DFT results

| compound | space group | case | theory | remark | result |
|---|---|---|---|---|---|
| monoclinic HfO2 | P21/c | Mo on Hf's site, charge -3, spin 1/2, about C1 symmetry, nucleus: Hf with 7 O at 1.99 to 2.29 Å, 3.89 Å from the atom with the most spin | hybrid DFT (HSE06) | this charge is never the stable one | site spin magnetisation (Voronoi-cell integration) 0.002 electrons; d-projected spin magnetization within the atom's PAW sphere 0.001 electrons |
| beta-Si3N4 | - | Zr-on-Si substitution, charge -1, spin 1/2, about Cs symmetry, nucleus: Si with 4 N at 1.67 to 1.76 Å, 2.93 Å from the atom with the most spin, mean of 2 alike | r2SCAN on HSE06 geometries | - | site spin magnetisation (Voronoi-cell integration) 0.078 electrons |
| c-Si | - | Si vacancy, charge -1, spin 1/2, about C2v symmetry, nucleus: Si with 4 Si at 2.35 to 2.36 Å, 3.99 Å from the atom with the most spin, mean of 4 alike | r2SCAN on HSE06 geometries | not the lowest state that a search found; the ground state is unsure | site spin magnetisation (Voronoi-cell integration) 0.017 electrons |
| 4H-SiC | - | Si–vacancy complex (Si_C–V_C), 4H polytype, charge +1, spin 1/2, on the quasi-cubic site of C and the quasi-cubic site of C, about C1 symmetry, nucleus: C with 4 Si at 1.84 to 1.91 Å, 1.84 Å from the atom with the most spin | r2SCAN on HSE06 geometries | - | site spin magnetisation (Voronoi-cell integration) 0.035 electrons |
| low quartz (SiO2) | - | Ir in an interstitial position, charge +1, spin 1, about C2 symmetry, nucleus: Ir with 2 O at 2.08 Å, part of the defect and with the most spin | PBEsol on HSE06 geometries | - | site spin magnetisation (Voronoi-cell integration) 1.609 electrons |